[HSE06 ΔSCF on r²SCAN geometries] amorphous InGaZnO4 generated with a cooling rate of 270 K/ps, Zn atom (neighbours O at 1.94, 2.01 and 2.13 Å; H at 1.66 Å; nearest metal In at 3.02 Å; 1.48 Å from the defect) at an O vacancy holding one H (charge -1; as H on metal; the missing O was bonded to 1 In, 1 Ga and 1 Zn; nearest metals Zn at 1.5 Å, Ga at 2.0 Å, In at 2.8 Å, In at 3.2 Å and Ga at 3.3 Å) (remark: not checked against measurements; a learned potential made the glass; it may ionize in a larger cell; metals trap two of the electrons, and in HSE06 such forms are almost never as stable as charge +1; without the cell's charged background, about 0.2 eV higher per unit of positive charge): zinc 2p core-level binding energy minus its mean value in the film without defects = 0.15 eV